Within RPBE on r2SCAN geometries, Mg_Pt in platinum dialuminide (PtAl2) (space group Fm-3m) (remark: not checked against measurements) is found to have a defect formation energy of dissolved Mg, chemical potentials fixed by bulk Mg and bulk Pt of 3.84 eV.